Calculated properties

* bare Ru(0001) against SiOCH (modelled by methylated amorphous SiO2 with 2.8 Si-CH3 and 1.4 OH per nm²), initial uptake of bis(ethylcyclopentadienyl)ruthenium after the inhibitor benzotriazole (100 Pa; a full layer wherever it stays), precursor at 10 Pa: transition-state theory on rev-vdW-DF2//r²SCAN+rVV10 (no better than guessing on published processes) (remark: this method missed its lab check on sticking probabilities; first steps on ideal surfaces, not a film's selectivity; one patch of a glass that a learned potential made; the slab may have a lower form; this approach missed its lab check on selectivity; uptake on Ru(0001) may be too high; uptake on SiOCH may be too high) log10(R_Ru(0001)/R_SiOCH) for uptake at 250 °C 17.5, log10(R_Ru(0001)/R_SiOCH) for uptake at 350 °C 14.3